First-principles data

At the r2SCAN+SOC level, CuHfZn (P-6m2) shows a mean atomic volume of 15.7 Å³ per atom.

At the DFT-HSE06 level, Cd3S2Te (Fdd2) shows a mean atomic volume of 28.4 Å³ per atom.